DFT results

Calculations on melt-quenched amorphous Hf0.55Sr0.25La0.2O1.65 with DFT (r2SCAN) (remark: a learned potential made the glass) yield a static dielectric constant ε_0 of 18.901.